1. BiRuTe in P21/c: r2SCAN mean atoms-in-molecules (AIM) basin volume for Bi 25.9 Å3, mean atoms-in-molecules (AIM) basin volume for Ru 18.5 Å3, mean atoms-in-molecules (AIM) basin volume for Te 26.4 Å3
2. Rb2TiBr2Cl4 in I4/mmm: r2SCAN+rVV10 mean atoms-in-molecules (AIM) basin volume for Rb 27.1 Å3, mean atoms-in-molecules (AIM) basin volume for Ti 8.4 Å3, mean atoms-in-molecules (AIM) basin volume for Br 34.9 Å3, mean atoms-in-molecules (AIM) basin volume for Cl 30.3 Å3
3. Bi2Y in Pnma, No. 62: r2SCAN+rVV10 mean atoms-in-molecules (AIM) basin volume for Y 17.5 Å3, mean atoms-in-molecules (AIM) basin volume for Bi 36.0 Å3
4. RuNiFeV in Pmmm, No. 47: r2SCAN mean atoms-in-molecules (AIM) basin volume for V 9.4 Å3, mean atoms-in-molecules (AIM) basin volume for Fe 11.2 Å3, mean atoms-in-molecules (AIM) basin volume for Ni 12.2 Å3, mean atoms-in-molecules (AIM) basin volume for Ru 16.2 Å3
5. InPt2GdSi in P4/nmm, No. 129: r2SCAN mean atoms-in-molecules (AIM) basin volume for Gd 17.3 Å3, mean atoms-in-molecules (AIM) basin volume for Pt 24.5 Å3, mean atoms-in-molecules (AIM) basin volume for In 19.2 Å3, mean atoms-in-molecules (AIM) basin volume for Si 10.9 Å3
6. RhNbSe4 in Pmn2_1, No. 31: r2SCAN+rVV10 mean atoms-in-molecules (AIM) basin volume for Rh 14.9 Å3, mean atoms-in-molecules (AIM) basin volume for Nb 12.8 Å3, mean atoms-in-molecules (AIM) basin volume for Se 25.7 Å3
7. MnIrPt6 in C2/m: r2SCAN mean atoms-in-molecules (AIM) basin volume for Mn 9.6 Å3, mean atoms-in-molecules (AIM) basin volume for Ir 15.0 Å3, mean atoms-in-molecules (AIM) basin volume for Pt 15.9 Å3
8. Al3ZnAg4 in I4/mmm, No. 139: r2SCAN mean atoms-in-molecules (AIM) basin volume for Ag 19.3 Å3, mean atoms-in-molecules (AIM) basin volume for Zn 14.4 Å3, mean atoms-in-molecules (AIM) basin volume for Al 12.4 Å3
9. NiPd3 in Pm-3m: r2SCAN mean atoms-in-molecules (AIM) basin volume for Ni 11.1 Å3, mean atoms-in-molecules (AIM) basin volume for Pd 15.0 Å3
10. Cs2Pt(CN)4Cl2 in C2/c: r2SCAN mean atoms-in-molecules (AIM) basin volume for Cs 40.0 Å3, mean atoms-in-molecules (AIM) basin volume for Pt 14.3 Å3, mean atoms-in-molecules (AIM) basin volume for C 10.9 Å3, mean atoms-in-molecules (AIM) basin volume for N 23.8 Å3, mean atoms-in-molecules (AIM) basin volume for Cl 33.1 Å3
11. B2 PdZn in Pm-3m: r2SCAN mean atoms-in-molecules (AIM) basin volume for Pd 16.7 Å3, mean atoms-in-molecules (AIM) basin volume for Zn 11.2 Å3
12. Ga2ZnTe3Se in P1, No. 1: r2SCAN+rVV10 mean atoms-in-molecules (AIM) basin volume for Zn 16.5 Å3, mean atoms-in-molecules (AIM) basin volume for Ga 17.1 Å3, mean atoms-in-molecules (AIM) basin volume for Te 38.7 Å3, mean atoms-in-molecules (AIM) basin volume for Se 32.6 Å3
13. Ta2Rb3BS11 in Cc, No. 9: r2SCAN+rVV10 mean atoms-in-molecules (AIM) basin volume for Rb 27.8 Å3, mean atoms-in-molecules (AIM) basin volume for Ta 12.0 Å3, mean atoms-in-molecules (AIM) basin volume for B 4.6 Å3, mean atoms-in-molecules (AIM) basin volume for S 29.1 Å3
14. Ti5CoN6 in C2/m, No. 12: r2SCAN mean atoms-in-molecules (AIM) basin volume for Co 8.8 Å3, mean atoms-in-molecules (AIM) basin volume for Ti 7.5 Å3, mean atoms-in-molecules (AIM) basin volume for N 11.1 Å3
15. ordered ZnSe0.5S0.5 in R3m, No. 160: r2SCAN mean atoms-in-molecules (AIM) basin volume for Zn 13.9 Å3, mean atoms-in-molecules (AIM) basin volume for Se 29.7 Å3, mean atoms-in-molecules (AIM) basin volume for S 27.1 Å3
16. VSnSbO6 in P-31c, No. 163: r2SCAN+U mean atoms-in-molecules (AIM) basin volume for Sn 10.2 Å3, mean atoms-in-molecules (AIM) basin volume for V 7.7 Å3, mean atoms-in-molecules (AIM) basin volume for Sb 8.8 Å3, mean atoms-in-molecules (AIM) basin volume for O 12.4 Å3
17. Cu2Ba2TeSeF2 in P4mm, No. 99: r2SCAN mean atoms-in-molecules (AIM) basin volume for Ba 24.6 Å3, mean atoms-in-molecules (AIM) basin volume for Cu 14.9 Å3, mean atoms-in-molecules (AIM) basin volume for Te 35.6 Å3, mean atoms-in-molecules (AIM) basin volume for Se 29.4 Å3, mean atoms-in-molecules (AIM) basin volume for F 14.9 Å3
18. ZnCu3Sr2Ge4 in P-4m2, No. 115: r2SCAN mean atoms-in-molecules (AIM) basin volume for Sr 17.9 Å3, mean atoms-in-molecules (AIM) basin volume for Cu 16.2 Å3, mean atoms-in-molecules (AIM) basin volume for Zn 15.8 Å3, mean atoms-in-molecules (AIM) basin volume for Ge 21.8 Å3
19. GaTl3K2I6 in C2/m, No. 12: r2SCAN+rVV10 mean atoms-in-molecules (AIM) basin volume for K 22.2 Å3, mean atoms-in-molecules (AIM) basin volume for Tl 34.0 Å3, mean atoms-in-molecules (AIM) basin volume for Ga 26.3 Å3, mean atoms-in-molecules (AIM) basin volume for I 53.5 Å3
20. VC2O6 in I-42d, No. 122: r2SCAN+U mean atoms-in-molecules (AIM) basin volume for V 6.8 Å3, mean atoms-in-molecules (AIM) basin volume for C 3.4 Å3, mean atoms-in-molecules (AIM) basin volume for O 14.3 Å3
21. C10H26Co3N4O20P4 in P-1, No. 2: r2SCAN+U+rVV10 mean atoms-in-molecules (AIM) basin volume for N 11.5 Å3, mean atoms-in-molecules (AIM) basin volume for H 3.4 Å3, mean atoms-in-molecules (AIM) basin volume for Co 9.3 Å3, mean atoms-in-molecules (AIM) basin volume for C 9.1 Å3, mean atoms-in-molecules (AIM) basin volume for P 3.5 Å3, mean atoms-in-molecules (AIM) basin volume for O 15.6 Å3
22. inverse weberite ZnFeF5·2H2O: r2SCAN+U mean atoms-in-molecules (AIM) basin volume for Zn 8.6 Å3, mean atoms-in-molecules (AIM) basin volume for Fe 7.2 Å3, mean atoms-in-molecules (AIM) basin volume for O 16.4 Å3, mean atoms-in-molecules (AIM) basin volume for H 1.8 Å3, mean atoms-in-molecules (AIM) basin volume for F 14.1 Å3
23. Ba7B4Se13 in C2/c, No. 15: r2SCAN+rVV10 mean atoms-in-molecules (AIM) basin volume for Ba 27.2 Å3, mean atoms-in-molecules (AIM) basin volume for B 7.8 Å3, mean atoms-in-molecules (AIM) basin volume for Se 36.0 Å3
24. SnPtSc in P-62m, No. 189: r2SCAN mean atoms-in-molecules (AIM) basin volume for Sc 11.2 Å3, mean atoms-in-molecules (AIM) basin volume for Pt 26.4 Å3, mean atoms-in-molecules (AIM) basin volume for Sn 21.0 Å3